We ran DD-PBE0 on HSE06 geometries on a defect pair of a titanium-for-hafnium substitution and a nitrogen-for-oxygen substitution in Hf1 O4 Si1 (I4<sub>1</sub>/amd, tetragonal) (charge 0, spin 1/2, about Cs symmetry, nucleus: Ti with 7 O at 2.01 to 2.27 Å and 1 N at 2.06 Å, part of the defect, 2.06 Å from the atom with the most spin) (remark: transition-metal guests' couplings missed their lab check) and found that its isotropic ⁴⁷Ti hyperfine coupling a is 4.37 MHz and its axial ⁴⁷Ti hyperfine coupling b (A∥ = a + 2b) is -0.39 MHz. We ran r2SCAN on HSE06 geometries on Ir on Ti's site in tetragonal SrTiO3 (I4/mcm) (charge +1, spin 1, about C1 symmetry, nucleus: Ti with 6 O at 1.86 to 2.11 Å, 3.99 Å from the atom with the most spin, mean of 2 alike) (remark: hardly checked against measurements for such a metal; some of the distortion may be the host's own; in a test radical the isotropic part was over 25% off the all-electron value) and found that its isotropic ⁴⁷Ti hyperfine coupling a is 0.83 MHz and its axial ⁴⁷Ti hyperfine coupling b (A∥ = a + 2b) is -0.04 MHz.